{"compound": "Rh₂AsBi", "space_group": "P2₁/c", "system": "neutral As vacancy, 32-atom cell", "method": "BEEF-vdW", "density of electronic states g(E) within roughly 0.4 eV on either side of the Fermi level [states/eV per atom]": 0.565}
{"compound": "Li4IrO4", "space_group": "I4/m", "system": "(110) surface, 10.1 Å film", "method": "TASK", "remark": "not the ground state", "max. atomic spin moment ms [μB]": 1.894}
{"compound": "CuAgRb₂Br₄Cl₂", "space_group": "I4/mmm", "system": "neutral H interstitial, 40-atom cell, from the pure elements", "method": "HSE06 hybrid DFT", "remark": "doubtful: it includes the strain energy of another functional's geometry", "formation energy [eV]": 0.37}
{"compound": "magnesium lanthanum molybdenum oxide MgLa₂MoO₆", "space_group": "R3̄", "system": "Hf-on-La substitution, 1 in 6", "method": "DFT (PBEsol)", "density of electronic states g(E) within roughly 0.4 eV on either side of the Fermi level [states/eV per atom]": 0.287, "DOS spin polarization near EF [%]": 94.61, "net spin magnetic moment per cell [μB]": 7, "max. atomic spin moment ms [μB]": 1.692}